DFT results

Formula; Space group; System; Method; Remark; Electron affinity [eV]; lab value
diamond cubic Si (111) surface; #227; 12.6 Å film, hydrogen-capped; PBE; -; 3.79; -
zinc-blende GaN (110) surface; #216; 4.8 Å film; PBE; -; 4.34; GaN (P63mc): electron affinity = 4.11 eV
Ga2Cs2Br3Cl3 (110) surface; #42; 11.3 Å film; PBEsol; -; 4.69; -
SrBi2O6; P-31m; (11-20) surface, 11.1 Å film; PBEsol; -; 6.10; -
β-TaNO (001) surface; #14; 7.7 Å film; PBE; -; 4.92; -
In2PSb (11-20) surface; #156; 4.4 Å film; PW91; -; 3.51; -
tetragonal HfO2 (100) surface; -; 7.2 Å film; PBE; -; 2.09; HfO2 (phase not stated): electron affinity = 2.5 eV
SnSi3 (11-20) surface; #156; 4.0 Å film, hydrogen-capped; LAK; -; 2.47; -
Hg2SSe (010) surface; #8; 4.3 Å film; PBEsol; -; 4.08; -
InScYN3 (11-20) surface; #156; 5.0 Å film; r2SCAN; -; 2.90; -
InSb3Se3S3; -; sheet; PBEsol; doubtful; 4.59; -
MnI2; P-3m1; sheet, 1 layer; rev-vdW-DF2; not the ground state; 4.61; -